First-principles data

With r²SCAN, we obtain for Na2SrPuF8 (I-4m2, no. 119) an effective density of valence states at 300 K of 1.9e+21 per cm³, a distance to the next valence band of its spin of 0.17 eV and a distance to the valence top of the other spin of 1.78 eV.
Calculations on IrF4 (Fdd2) with r²SCAN yield an effective density of valence states at 300 K of 1e+21 per cm³, a distance to the next valence band of its spin of 0.00 eV and a distance to the valence top of the other spin of 0.28 eV.
With r2SCAN+U, we obtain for CsPbMoF6 (Imma) an effective density of valence states at 300 K of 9.3e+19 per cm³, a distance to the next valence band of its spin of 0.00 eV and a distance to the valence top of the other spin of 1.27 eV.
With r²SCAN, we obtain for Tl3Pu2TiS6 (C2/m, no. 12) an effective density of valence states at 300 K of 2.2e+20 per cm³, a distance to the next valence band of its spin of 0.00 eV and a distance to the valence top of the other spin of 1.02 eV.
With r2SCAN+U, we obtain for LiNiScF6 (P42nm, no. 102) an effective density of valence states at 300 K of 1.8e+21 per cm³, a distance to the next valence band of its spin of 0.00 eV and a distance to the valence top of the other spin of 0.20 eV.
With r²SCAN, we obtain for AgCuF6 (P312, no. 149) an effective density of valence states at 300 K of 5.8e+19 per cm³, a distance to the next valence band of its spin of 0.29 eV and a distance to the valence top of the other spin of 0.49 eV.
With r2SCAN+U, we obtain for RbFeIrO6 (C2) an effective density of valence states at 300 K of 1.2e+20 per cm³, a distance to the next valence band of its spin of 0.44 eV and a distance to the valence top of the other spin of 0.25 eV.
Calculations on GdFeO4 (I41/amd, no. 141) with r2SCAN+U yield an effective density of valence states at 300 K of 2.3e+19 per cm³, a distance to the next valence band of its spin of 0.57 eV and a distance to the valence top of the other spin of 1.14 eV.
With r2SCAN+rVV10, we obtain for Rb2BaPaS4 (P2/m, no. 10) an effective density of valence states at 300 K of 5.6e+20 per cm³, a distance to the next valence band of its spin of 1.97 eV and a distance to the valence top of the other spin of 1.95 eV.
With r2SCAN+rVV10, we obtain for HgU2I6 (P-31m, no. 162) an effective density of valence states at 300 K of 6.9e+20 per cm³, a distance to the next valence band of its spin of 0.00 eV and a distance to the valence top of the other spin of 0.66 eV.
With r2SCAN+U, we obtain for KTP-type potassium vanadyl phosphate an effective density of valence states at 300 K of 2.8e+20 per cm³, a distance to the next valence band of its spin of 0.00 eV and a distance to the valence top of the other spin of 1.39 eV.
Calculations on Sr2CuCl6 (P21/c, no. 14) with r2SCAN+rVV10 yield an effective density of valence states at 300 K of 3.3e+20 per cm³, a distance to the next valence band of its spin of 0.00 eV and a distance to the valence top of the other spin of 0.17 eV.
Calculations on Eu2PdH4 (Pnma, no. 62) with r²SCAN yield an effective density of valence states at 300 K of 2.3e+20 per cm³, a distance to the next valence band of its spin of 0.00 eV and a distance to the valence top of the other spin of 1.23 eV.
With r2SCAN+U, we obtain for Li12Mn2O9 (P1, no. 1) an effective density of valence states at 300 K of 5.7e+20 per cm³, a distance to the next valence band of its spin of 0.17 eV and a distance to the valence top of the other spin of 1.34 eV.
With r2SCAN+U, we obtain for K2HgUCl6 (R3, no. 146) an effective density of valence states at 300 K of 2.1e+20 per cm³, a distance to the next valence band of its spin of 0.03 eV and a distance to the valence top of the other spin of 0.28 eV.
Calculations on C16H28CoN2O8 (P-1) with r2SCAN+rVV10 yield an effective density of valence states at 300 K of 4.7e+20 per cm³, a distance to the next valence band of its spin of 1.21 eV and a distance to the valence top of the other spin of 0.17 eV.